Simulation summary

crystal	symmetry	functional	enthalpy of formation [eV atom⁻¹]
uranium hafnium oxide (UHf2O6)	C2/m, monoclinic	r²SCAN	-3.81